Computed values

compound; symmetry; method; result
triclinic KNa2Tl5Co4W4O20; P1, no. 1; r²SCAN+U; volume per atom 16.6 Å³ per atom
In2RuO5; C2/m; r2SCAN; "crystal density 7.02 g/cm^3; E_hull (compound itself excluded from the hull) 95 meV per atom; cohesive energy (E_coh) 4.67 eV atom⁻¹; DOS at EF 0.14 per eV per atom"
triclinic VOF; P1, no. 1; the RPA on the spins' coupling (on r²SCAN+U's orbitals); RPA energy gain of ferromagnetic over antiparallel alignment -49 meV per magnetic atom
monoclinic MgB12H9; C2/m, no. 12; HSE06; computed band-gap energy 5.24 eV
monoclinic Ta5C3; C2/m, no. 12; r2SCAN; magnetization M 0.00 μB per atom
tetragonal Bi2VO4; I4/mmm, no. 139; r²SCAN+U+rVV10; volume per atom 14.6 Å³ per atom
monoclinic Mg12Cd2Zn4Ni3O21; Cm, no. 8; r²SCAN+U; volume per atom 9.7 Å³ per atom
monoclinic ScTi3N5; Cm, no. 8; r2SCAN; volume per atom 11.4 Å³ per atom